When RbU(SO4)2 (P63/mmc) is calculated with r2SCAN+U, the energy above hull (E_hull) is 22 meV/atom. We ran r2SCAN on the F_O–N_O pair in α-quartz silica (P3221) (remark: F_O–N_O(+1) is lower with its parts further apart) and found that its trap level Et − Ev (2+/1+) is -0.26 eV. When YOF (P21/c) is calculated with r2SCAN with HSE06 band edges, the p-type Fermi-level pinning energy relative to the valence band maximum is 1.65 eV and the n-type doping limit (E_CBM − EF) is 0.77 eV. We ran r2SCAN+rVV10 on CdGa4Bi4S (R3m) and found that its Fermi-level density of states g(EF) in the presence of SOC is 0.02 per eV per atom. When the Mössbauer signal from 193Ir nuclei in La4Ir (I41/amd) is calculated with r2SCAN, the Ir quadrupole splitting is -8.41 mm/s, the EFG Vzz (Ir) is -54.5 ×10²¹ V/m² and the EFG asymmetry parameter η at the Ir site is 0.00. We ran r2SCAN on YSc5In2 (Pbam) and found that its avg. Bader charge (Sc) is 0.76 e. We ran r2SCAN with HSE06 band edges on the point defect Al_Ti in 6H-barium titanate (2a site (0, 0, 0), most favorable growth conditions for the defect) (remark: The perfect crystal gains by a distortion that a defect or a carrier set off in another calculation, so it is probably unstable at 0 K, and these numbers are for the undistorted form) and found that its midgap formation energy is 0.21 eV. When K3GdAs2S8 (C2/c) is calculated with r2SCAN + spin-orbit coupling, the local orbital moment on Gd with [1 0 0.82] as the spin quantisation axis is 0.017 μ_B and the local orbital moment on Gd with [−0.30 0 1] as the spin quantisation axis is 0.016 μ_B. When the Mössbauer signal from 193Ir nuclei in IrPt4 (R-3m) is calculated with r2SCAN, the Ir quadrupole splitting is 0.29 mm/s, the EFG Vzz (Ir) is 1.89 ×10²¹ V/m² and the EFG asymmetry parameter η at the Ir site is 0.00. We ran r2SCAN + spin-orbit coupling on ordered Ni3Ga0.5Al0.5 (P4/mmm) and found that its magnetocrystalline anisotropy constant is -0.0076 MJ/m³ and its MCA energy is -0.0007 meV per magnetic atom. We ran r2SCAN + spin-orbit coupling on RuPt8 (I4/mmm) and found that its magnetocrystalline anisotropy constant is 1.02 MJ/m³, its MCA energy is 0.87 meV per magnetic atom, its magnetocrystalline anisotropy field μ₀H_A is 5.6 T, its magnetic hardness parameter κ is 2.46 and its theoretical maximum energy product is 42 kJ/m³. We ran r2SCAN+rVV10 on (O2)RhF5 (C2/m) and found that its Rh 4d partial density of states at the Fermi level per eV per Rh atom is 2.00, its O 2p partial density of states at the Fermi level per eV per O atom is 0.99 and its F 2p partial density of states at the Fermi level per eV per F atom is 0.37. We ran r2SCAN on the Mössbauer signal from 193Ir nuclei in CaTiIr2 (P4/mmm) and found that its Ir quadrupole splitting is 2.11 mm/s, its EFG Vzz (Ir) is 13.7 ×10²¹ V/m² and its EFG asymmetry parameter η at the Ir site is 0.00. We ran r2SCAN+rVV10 shifted to the HSE06 gap on FrCu2Cl6 (C2/m) and found that its linear absorption coefficient (direct transitions, 589 nm) is 27 per μm. We ran r2SCAN+rVV10 on the Mössbauer signal from 197Au nuclei in PdAuTe4 (P2/m) and found that its Au quadrupole splitting is 2.27 mm/s, its EFG Vzz (Au) is 21.0 ×10²¹ V/m² and its EFG asymmetry parameter η at the Au site is 0.34. We ran r2SCAN on Ca8Pt2Sb (C2/m) and found that its EFG Vzz (Pt) is -8.30 ×10²¹ V/m² and its EFG asymmetry parameter η at the Pt site is 0.55.